Computed values

a-SiO<sub>2</sub> (4.1 OH/nm²), bis(ethylcyclopentadienyl)ruthenium adsorbed on a full inhibitor layer of benzotriazole (bound by benzotriazole + OH* → C6H4N3* + H2O; 2.1 per nm²), lateral cell area: 1.45 nm² | optB88-vdW//r2SCAN+rVV10 (remark: not checked against measurements; one patch of a glass that a learned potential made; the slab has a lower form) | molecular adsorption energy, E(surface + molecule) − E(surface) − E(molecule) -1.34 eV
bare (0001) face of ruthenium, tricarbonyl(1,3-cyclohexadiene)ruthenium adsorbed on a full inhibitor layer of butanethiol (bound by BuSH → C4H9S* + ½ H2; 5.7 per nm²), less one molecule per cell,, lateral cell area: 1.57 nm² | rev-vdW-DF2//r2SCAN+rVV10 (remark: not checked against measurements) | molecular adsorption energy, E(surface + molecule) − E(surface) − E(molecule) -0.40 eV
clean TiN(100), RuO4 adsorbed on a full inhibitor layer of benzotriazole (bound by benzotriazole → C6H4N3* + ½ H2; 5.0 per nm²), lateral cell area: 1.78 nm² | rev-vdW-DF2//r2SCAN+rVV10 (remark: not checked against measurements; it binds more strongly between the inhibitors; the adsorbed precursor is ionized, so this holds only at about one per cell) | molecular adsorption energy, E(surface + molecule) − E(surface) − E(molecule) -0.66 eV
amorphous Si<sub>3</sub>N<sub>4</sub> with surface densities of 4.3 NH<sub>2</sub> and 4.3 NH per nm², bis(ethylcyclopentadienyl)ruthenium adsorbed on a full inhibitor layer of benzotriazole (bound by benzotriazole + NH2* → C6H4N3* + NH3; 3.4 per nm²), less one molecule per cell,, lateral cell area: 1.16 nm² | optB88-vdW//r2SCAN+rVV10 (remark: not checked against measurements; one patch of a glass that a learned potential made; the slab has a lower form) | molecular adsorption energy, E(surface + molecule) − E(surface) − E(molecule) -1.38 eV
a-Al<sub>2</sub>O<sub>3</sub> (7.2 OH/nm²), Mo(CO)6 adsorbed on a full inhibitor layer of trichloro(propyl)silane (bound by Si(nPr)Cl3 + H* → SiC3H7Cl2* + HCl; 2.7 per nm²), lateral cell area: 1.11 nm² | ωB97M-V//r2SCAN+rVV10 (remark: not checked against measurements; one patch of a glass that a learned potential made; the slab has a lower form) | molecular adsorption energy, E(surface + molecule) − E(surface) − E(molecule) -0.80 eV
bare (110) face of tungsten, (cyclopentadienyl)tris(dimethylamido)hafnium adsorbed on a full inhibitor layer of butanoic acid (bound by nPrCOOH → C4H7O* + O* + ½ H2; 4.0 per nm²), lateral cell area: 1.48 nm² | r2SCAN+rVV10 (remark: not checked against measurements) | molecular adsorption energy, E(surface + molecule) − E(surface) − E(molecule) -1.04 eV
bare (111) face of copper, tetrakis(dimethylamido)hafnium adsorbed on a full inhibitor layer of benzotriazole (bound by benzotriazole → C6H4N3* + ½ H2; 4.7 per nm²), less one molecule per cell,, lateral cell area: 1.48 nm² | r2SCAN+rVV10 (remark: not checked against measurements) | molecular adsorption energy, E(surface + molecule) − E(surface) − E(molecule) -0.66 eV
a-HfO<sub>2</sub> (6.7 OH/nm²), H2O adsorbed on a full inhibitor layer of acetic acid (bound by AcOH + OH* → C2H3O2* + H2O; 6.7 per nm²), lateral cell area: 1.19 nm² | optB88-vdW//r2SCAN+rVV10 (remark: r2SCAN+rVV10 missed its lab check on layers' densities and losses; one patch of a glass that a learned potential made) | molecular adsorption energy, E(surface + molecule) − E(surface) − E(molecule) -0.61 eV
bare (110) face of molybdenum, MoOF4 adsorbed on a full inhibitor layer of acetylacetone (enol) (bound by Hacac → C5H7O2* + ½ H2; 3.3 per nm²), less one molecule per cell,, lateral cell area: 1.54 nm² | rev-vdW-DF2//r2SCAN+rVV10 (remark: not checked against measurements; its electronic state is in doubt) | molecular adsorption energy, E(surface + molecule) − E(surface) − E(molecule) -2.61 eV